[r2SCAN] Ni-decorated Σ3(111)/[1-10] coherent twin GB in fcc-Rh, replacing Rh, 1.33 solute atoms per nm²: shortest Ni-Rh distance = 2.66 Å, Bader charge of the Ni solute = 0.28 e, expansion normal to the boundary, relative to the clean one = -0.02 Å